According to PET-OMat-S (machine-learned potential), S6 Ta1 Ti1 Zr1 in P3m1 (remark: doubtful: it includes the strain energy of another functional's geometry) has an enthalpy of formation of -1.26 eV/atom.

According to MS2, MgZrPdGa in F-43m has an enthalpy of formation of -0.59 eV/atom.

According to RPA@r²SCAN, C3 Si2 Sn1 in Imm2 has an enthalpy of formation of 0.03 eV/atom.

According to DFT (LDA), In1 O2 Y1 in P63/mmc has an enthalpy of formation of -1.87 eV/atom.

At the DFT (PBEsol) level, Mg2HgO3 in Cmcm shows an enthalpy of formation of -1.81 eV/atom.

According to rVV10, Cl2 Se2 Zr1 in P-1 has an enthalpy of formation of -1.42 eV/atom.

According to r²SCAN+D3(BJ)-ATM, Ca3 F3 P1 in P21/m has an enthalpy of formation of -3.08 eV/atom.

At the hybrid DFT (HSE06) level, Co2 Fe1 Ta2 V1 in C2/m shows an enthalpy of formation of 0.20 eV/atom.

At the PET-MAD-S 1.6 (machine-learned potential) level, SrZn2P4 in I4/mmm shows an enthalpy of formation of -0.32 eV/atom.

At the rev-vdW-DF2 level, C6 Mo1 Si4 W1 in P3m1 shows an enthalpy of formation of 0.11 eV/atom.

At the DFT (r2SCAN) level, Al5SbAs4 in Immm shows an enthalpy of formation of -0.20 eV/atom.

According to MACE-MPA-0 (machine-learned potential), C1 Hf3 N3 Zr1 in P4/mmm has an enthalpy of formation of -1.63 eV/atom.

At the DFT (PBEsol) level, Sr2ZnAl7 in P-4m2 shows an enthalpy of formation of -0.23 eV/atom.

At the DFT (r2SCAN) level, ordered InP0.6As0.4 in R3m shows an enthalpy of formation of -0.38 eV/atom.

At the r²SCAN-L level, Al1 As1 Ga3 N3 in Pm shows an enthalpy of formation of -0.48 eV/atom.

According to DFT (PBEsol), Ir1 O4 Ru1 in Cmmm has an enthalpy of formation of -1.01 eV/atom.

According to RPA@r²SCAN, Pd1 V5 in Cmmm has an enthalpy of formation of -0.11 eV/atom.

At the r²SCAN+D3(BJ) level, orthorhombic SiS2 in Ibam shows an enthalpy of formation of -0.82 eV/atom. As measured, it has a formation enthalpy of -250.6 kJ/mol (298 K).

According to PET-MAD-S 1.6 (machine-learned potential), La5YSnSiC2 in Immm has an enthalpy of formation of -0.52 eV/atom.

According to DFT (r2SCAN), Cl3 F1 Rb2 Ta1 in Immm has an enthalpy of formation of -1.69 eV/atom.

According to r²SCAN+D4, Cd2 S3 Zn1 in P63mc has an enthalpy of formation of -0.89 eV/atom.

At the PET-OMat-S (machine-learned potential) level, La2YRu3Si6 in C2/m shows an enthalpy of formation of -0.73 eV/atom.

At the MS2 level, Ca2 Cl6 In1 K1 in R3 (remark: doubtful: it includes the strain energy of another functional's geometry) shows an enthalpy of formation of -2.12 eV/atom.

At the mBEEF level, La1 Mg1 Pd1 Si2 in I-4m2 shows an enthalpy of formation of -0.78 eV/atom.